Calculated properties

gaseous SiMe3(OAc)⁻, doublet, anion of: (acetato)trimethylsilane; ωB97X-D3(BJ) (remark: the ion is at best metastable); Hirshfeld spin population on the acetato ligand: 0.95